Calculated properties

H-terminated Si(100)-(2×1) with one H per dimer atom, reaction Si-H* + SiMe3Cl → Si-SiMe3* + HCl (ligand exchange on a hydrogen-ended surface), 1.18 nm² slab cell
functional: transition-state theory on RPBE//r²SCAN+rVV10
remark: not checked against measurements
log10 of the rate of crossing the barrier in s⁻¹ (from the gas at 1 Torr, per free site, 100 °C): -34.2
log10 of the rate of crossing the barrier in s⁻¹ (from the gas at 1 Torr, per free site, 200 °C): -26.7
log10 of the rate of crossing the barrier in s⁻¹ (from the gas at 1 Torr, per free site, 300 °C): -21.8
log10 of the rate of crossing the barrier in s⁻¹ (from the gas at 1 Torr, per free site, 400 °C): -18.3

OH-terminated amorphous SiO$_2$ (4.1 OH nm⁻²), etch step (*O)2Si(OH)2 + HF(g) → (*O)SiF(OH)2 + *OH (HF breaking the Si-O back bond; once the site has reacted with 1 H2O), reacting Si initially has O nearest neighbors at 1.61, 1.63, 1.63 and 1.63 Å and loses its bond to the one at 1.63 Å, 1.45 nm² cell
functional: transition-state theory on HSE06-D3(BJ)//r²SCAN+rVV10 with a ωB97M-V cluster correction
remark: r2SCAN+rVV10 missed its lab check on barriers; one patch of a glass that a learned potential made; one site of one small amorphous model; the surface is metastable, as it has a lower form
log10 of the rate of crossing the barrier in s⁻¹ (from the gas at 1 Torr, per free site, 25 °C): -11.4
log10 of the rate of crossing the barrier in s⁻¹ (from the gas at 1 Torr, per free site, 250 °C): -5.7
log10 of the rate of crossing the barrier in s⁻¹ (from the gas at 1 Torr, per free site, 600 °C): -2.6
log10 of the rate constant of crossing the barrier in s⁻¹ (from the adsorbed state, 25 °C): -10.3
log10 of the rate constant of crossing the barrier in s⁻¹ (from the adsorbed state, 250 °C): -0.8
log10 of the rate constant of crossing the barrier in s⁻¹ (from the adsorbed state, 600 °C): 4.2